Calculated properties

crystal	symmetry	method	width of the hyperbolic frequency range [eV]	average interband ε₂ between 800 and 2500 nm
Ba2NiBiN	P4/mmm	r2SCAN+rVV10	1.67	3.3
La$_4$AsS$_3$	I4/mmm	r2SCAN+rVV10	0.00	1.6
CaCu$_2$As$_2$	I4/mmm	r2SCAN	0.00	20
SrAg2Al10	Fmmm	r2SCAN	0.00	78
NbNi$_{15}$Sn$_4$	P4/mmm	r2SCAN	0.00	63
Nb$_{12}$MoAl$_3$	Pmmm	r2SCAN	0.00	69
Sc$_{11}$Cu$_4$Al$_9$	Cmmm	r2SCAN	0.00	35
Ba$_3$ScTa$_2$O$_9$	P$\bar{3}$m1	r2SCAN	0.00	0.17